DFT results

* amorphous In-Ga-Zn oxide (In:Ga:Zn = 4:1:1), O atom (bonded to 2 In and 1 Ga; 3.69 Å from the defect) at interstitial H (charge +1; as a hydroxyl; nearest metals Zn at 2.4 Å, In at 2.5 Å, In at 2.6 Å, In at 2.7 Å and In at 2.7 Å): r2SCAN (remark: such values missed their lab check; a learned potential made the glass) ¹⁷O quadrupole coupling C_Q (eQV_zz/h) 4.98 MHz, η (EFG) 0.86
* a-In–Ga–Zn–O with cation ratio In:Ga:Zn = 1:3:6, O atom (bonded to 1 Ga and 3 Zn at 1.86 to 2.27 Å), no defects, quench #2: LAK on r2SCAN geometries (remark: such values missed their lab check; a learned potential made the glass) ¹⁷O quadrupole coupling C_Q (eQV_zz/h) 2.27 MHz
* a-In–Ga–Zn–O with cation ratio In:Ga:Zn = 3:1:2, O atom (bonded to 1 In, 1 Ga and 2 Zn; 2.72 Å from the defect) at an O vacancy holding one H (charge +1; as H on metal; the missing O was bonded to 2 In, 1 Ga and 1 Zn; nearest metals Zn at 2.0 Å, In at 2.1 Å, Ga at 2.3 Å, In at 2.5 Å and Zn at 3.2 Å): LAK on r2SCAN geometries (remark: such values missed their lab check; a learned potential made the glass) ¹⁷O quadrupole coupling C_Q (eQV_zz/h) 2.98 MHz
* amorphous InGaZnO4 of low density (5.53 g/cm³), O atom (bonded to 1 In, 1 Ga and 1 Zn; 2.74 Å from the defect) at an O vacancy holding one H (charge -1; as H on metal; the missing O was bonded to 2 In and 1 Ga; nearest metals Ga at 2.0 Å, In at 2.6 Å, In at 2.9 Å, Ga at 2.9 Å and Zn at 3.3 Å): LAK on r2SCAN geometries (remark: such values missed their lab check; a learned potential made the glass; metals trap two of the electrons, and in HSE06 such forms are almost never as stable as charge +1) ¹⁷O quadrupole coupling C_Q (eQV_zz/h) -3.19 MHz
* a-InZnO (In:Zn = 1:5), O atom (bonded to 1 In and 3 Zn; 2.39 Å from the defect) at interstitial H (charge +1; as a hydroxyl; nearest metals Zn at 2.3 Å, Zn at 2.4 Å, Zn at 2.4 Å, Zn at 2.5 Å and Zn at 2.9 Å): r2SCAN (remark: such values missed their lab check; a learned potential made the glass; includes a lasting rearrangement of the glass) ¹⁷O quadrupole coupling C_Q (eQV_zz/h) 1.66 MHz, η (EFG) 0.66
* a-InZnO (In:Zn = 1:1), O atom (bonded to 2 In and 1 Zn at 1.92 to 2.18 Å), no defects, quench #2: HSE06 on r2SCAN geometries (remark: such values missed their lab check; a learned potential made the glass) ¹⁷O quadrupole coupling C_Q (eQV_zz/h) 4.65 MHz
* amorphous In-Ga-Zn oxide (In:Ga:Zn = 2:1:1), O atom (bonded to 1 In, 1 Ga and 2 Zn; 2.62 Å from the defect) at interstitial H (charge -1; as H on metal; nearest metals In at 1.8 Å, Ga at 2.4 Å, In at 2.6 Å, In at 3.2 Å and Zn at 3.4 Å): LAK on r2SCAN geometries (remark: such values missed their lab check; a learned potential made the glass; usually not the lowest form at this charge; includes a lasting rearrangement of the glass; the sign means little, as η is near 1) ¹⁷O quadrupole coupling C_Q (eQV_zz/h) -2.48 MHz
* a-GaZnO (Ga:Zn = 1:5), O atom (bonded to 2 Ga and 2 Zn; 3.05 Å from the defect) at an O vacancy holding one H (charge -1; as H on metal; the missing O was bonded to 1 Ga and 3 Zn; nearest metals Zn at 1.4 Å, Zn at 1.9 Å, Zn at 2.0 Å, Ga at 2.3 Å and Zn at 3.3 Å): r2SCAN (remark: such values missed their lab check; a learned potential made the glass; it may ionize in a larger cell; metals trap two of the electrons, and in HSE06 such forms are almost never as stable as charge +1) ¹⁷O quadrupole coupling C_Q (eQV_zz/h) 2.81 MHz, η (EFG) 0.82
* a-In–Ga–Zn–O with cation ratio In:Ga:Zn = 5:1:3, O atom (bonded to 3 In and 1 Zn; 3.26 Å from the defect) at an O vacancy (charge +2; the missing O was bonded to 2 In and 2 Zn; nearest metals In at 2.4 Å, Zn at 2.5 Å, Zn at 2.5 Å, In at 2.7 Å and Zn at 3.0 Å): r2SCAN (remark: such values missed their lab check; a learned potential made the glass) ¹⁷O quadrupole coupling C_Q (eQV_zz/h) 2.21 MHz, η (EFG) 0.75
* a-InGaO (In:Ga = 3:1), O atom (bonded to 3 In and 1 Ga; 3.20 Å from the defect) at an O vacancy (charge +2; the missing O was bonded to 3 In and 1 Ga; nearest metals In at 2.4 Å, In at 2.4 Å, In at 2.7 Å, Ga at 3.0 Å and Ga at 3.5 Å): HSE06 on r2SCAN geometries (remark: such values missed their lab check; a learned potential made the glass; includes a lasting rearrangement of the glass) ¹⁷O quadrupole coupling C_Q (eQV_zz/h) -3.01 MHz
* a-GaZnO (Ga:Zn = 5:1), O atom (bonded to 3 Ga and 1 Zn at 1.95 to 2.21 Å), no defects, quench #1: HSE06 on r2SCAN geometries (remark: such values missed their lab check; a learned potential made the glass) ¹⁷O quadrupole coupling C_Q (eQV_zz/h) 3.33 MHz
* a-In–Ga–Zn–O with cation ratio In:Ga:Zn = 1:3:2, O atom (bonded to 3 Ga; 2.64 Å from the defect) at interstitial H (charge +1; as a hydroxyl; nearest metals Ga at 2.3 Å, Zn at 2.4 Å, Zn at 2.7 Å, Zn at 2.7 Å and Ga at 3.2 Å): r2SCAN (remark: such values missed their lab check; a learned potential made the glass) ¹⁷O quadrupole coupling C_Q (eQV_zz/h) 5.90 MHz, η (EFG) 0.60
* a-In–Ga–Zn–O with cation ratio In:Ga:Zn = 1:1:2, O atom (bonded to 1 Ga and 2 Zn; 3.84 Å from the defect) at an O vacancy (charge 0; the missing O was bonded to 2 In and 2 Zn; nearest metals Zn at 1.7 Å, In at 1.7 Å, In at 2.3 Å, Zn at 3.0 Å and Ga at 3.5 Å): r2SCAN (remark: such values missed their lab check; a learned potential made the glass; the structure isn't a minimum in HSE06) ¹⁷O quadrupole coupling C_Q (eQV_zz/h) 4.35 MHz, η (EFG) 0.79
* a-In–Ga–Zn–O with cation ratio In:Ga:Zn = 1:4:1, O atom (bonded to 2 Ga and 1 Zn; 3.55 Å from the defect) at an O vacancy holding one H (charge -1; as H on metal; the missing O was bonded to 3 Ga; nearest metals Ga at 1.8 Å, Ga at 2.2 Å, Ga at 2.4 Å, Ga at 2.8 Å and Zn at 3.2 Å): r2SCAN (remark: such values missed their lab check; a learned potential made the glass; it may ionize in a larger cell; metals trap two of the electrons, and in HSE06 such forms are almost never as stable as charge +1) ¹⁷O quadrupole coupling C_Q (eQV_zz/h) 5.16 MHz, η (EFG) 0.46
* amorphous-phase Ga2O3, O atom (bonded to 3 Ga at 1.88 to 1.91 Å), no defects, quench #2: LAK on r2SCAN geometries (remark: such values missed their lab check; a learned potential made the glass) ¹⁷O quadrupole coupling C_Q (eQV_zz/h) 4.62 MHz
* amorphous In-Ga oxide (In:Ga = 1:2), O atom (bonded to 1 In and 2 Ga at 1.83 to 2.14 Å), defect-free, quenched sample 2: HSE06 on r2SCAN geometries (remark: such values missed their lab check; a learned potential made the glass) ¹⁷O quadrupole coupling C_Q (eQV_zz/h) 5.55 MHz
* a-In–Ga–Zn–O with cation ratio In:Ga:Zn = 2:2:1, O atom (bonded to 3 In and 1 Ga; 3.98 Å from the defect) at interstitial H (charge -1; as a hydroxyl; nearest metals Ga at 2.3 Å, In at 2.6 Å, In at 2.7 Å, Ga at 2.7 Å and In at 2.9 Å): r2SCAN (remark: such values missed their lab check; a learned potential made the glass; the structure isn't a minimum in HSE06; metals trap two of the electrons, and in HSE06 such forms are almost never as stable as charge +1) ¹⁷O quadrupole coupling C_Q (eQV_zz/h) 2.98 MHz, η (EFG) 0.75
* amorphous In-Zn oxide (In:Zn = 1:2), O atom (bonded to 3 In; to 3 In and 1 Zn without the defect; 2.99 Å from the defect) at an O vacancy holding one H (charge -1; as H on metal; the missing O was bonded to 4 In; nearest metals In at 1.9 Å, In at 2.2 Å, In at 2.3 Å, In at 2.7 Å and Zn at 2.9 Å): LAK on r2SCAN geometries (remark: such values missed their lab check; a learned potential made the glass; it may ionize in a larger cell; metals trap two of the electrons, and in HSE06 such forms are almost never as stable as charge +1) ¹⁷O quadrupole coupling C_Q (eQV_zz/h) 2.48 MHz
* amorphous In-Ga-Zn oxide (In:Ga:Zn = 3:1:1), O atom (bonded to 1 In and 2 Ga at 1.88 to 2.05 Å), defect-free, quenched sample 1: r2SCAN (remark: such values missed their lab check; a learned potential made the glass) ¹⁷O quadrupole coupling C_Q (eQV_zz/h) 3.32 MHz, η (EFG) 0.34
* a-In–Ga–Zn–O with cation ratio In:Ga:Zn = 5:1:6, O atom (neighbours Zn at 2.00 Å (which has 4 O), In at 2.10 Å (5 O), In at 2.11 Å (6 O), Zn at 2.13 Å (4 O); 2.59 Å from the defect) at an O vacancy (charge 0; the missing O was bonded to 2 In and 2 Zn; nearest metals In at 1.4 Å, Zn at 2.2 Å, Zn at 2.6 Å, Zn at 2.6 Å and In at 2.7 Å): r2SCAN (remark: such values missed their lab check; a learned potential made the glass) ¹⁷O quadrupole coupling C_Q (eQV_zz/h) 1.80 MHz, η (EFG) 0.43
* amorphous In-Ga-Zn oxide (In:Ga:Zn = 4:2:3), O atom (bonded to 2 In and 1 Ga; to 2 In and 2 Ga without the defect; 2.04 Å from the defect) at an O vacancy (charge +2; the missing O was bonded to 2 In, 1 Ga and 1 Zn; nearest metals Zn at 2.0 Å, In at 2.3 Å, In at 2.4 Å, Ga at 2.5 Å and Ga at 2.7 Å): LAK on r2SCAN geometries (remark: such values missed their lab check; a learned potential made the glass) ¹⁷O quadrupole coupling C_Q (eQV_zz/h) 4.73 MHz
* a-In–Ga–Zn–O with cation ratio In:Ga:Zn = 10:1:1, O atom (bonded to 4 In at 2.10 to 2.26 Å) (the higher in coupling of 2 such), no defects, quench #3: r2SCAN (remark: such values missed their lab check; a learned potential made the glass) ¹⁷O quadrupole coupling C_Q (eQV_zz/h) 2.11 MHz, η (EFG) 0.46
* a-In–Ga–Zn–O with cation ratio In:Ga:Zn = 1:1:4, O atom (bonded to 1 Ga and 3 Zn at 1.86 to 2.09 Å), no defects, quench #1: HSE06 on r2SCAN geometries (remark: such values missed their lab check; a learned potential made the glass) ¹⁷O quadrupole coupling C_Q (eQV_zz/h) 2.26 MHz
* amorphous In-Zn oxide (In:Zn = 1:3), O atom (bonded to 1 In and 3 Zn; 3.32 Å from the defect) at interstitial H (charge -1; as a hydroxyl; nearest metals Zn at 2.2 Å, Zn at 2.4 Å, Zn at 2.4 Å, In at 2.6 Å and Zn at 2.7 Å): LAK on r2SCAN geometries (remark: such values missed their lab check; a learned potential made the glass; it may ionize in a larger cell; metals trap two of the electrons, and in HSE06 such forms are almost never as stable as charge +1; includes a lasting rearrangement of the glass) ¹⁷O quadrupole coupling C_Q (eQV_zz/h) 2.06 MHz